Computed values

Mn on Hf's site in monoclinic HfO2 (space group P21/c) (charge 0, spin 3/2, about C1 symmetry, nucleus: O with 1 Mn at 1.84 Å and 2 Hf at 2.09 to 2.15 Å, 1.84 Å from the atom with the most spin) was studied in PBEsol on HSE06 geometries, where its isotropic part of the ¹⁷O hyperfine tensor equals 0.47 MHz, its ¹⁷O dipolar hyperfine coupling T (A∥ = a_iso + 2T) equals 4.24 MHz, its ¹⁷O CQ equals -4.12 MHz and its ∫(ρ↑ − ρ↓) dV over the atom's Voronoi cell equals 0.072 electrons.
Within r2SCAN on HSE06 geometries, the (Ge_Si + F_i) complex in quartz (SiO2) (space group P3221) (charge 0, spin 1/2, about C1 symmetry, nucleus: O with 2 Si at 1.61 Å, 2.75 Å from the atom with the most spin) (remark: HSE06, which gave the structure, may spread the hole too far; in a test radical the isotropic part was over 25% off the all-electron value) is found to have an isotropic part of the ¹⁷O hyperfine tensor of -7.83 MHz and a ¹⁷O dipolar hyperfine coupling T (A∥ = a_iso + 2T) of -3.45 MHz.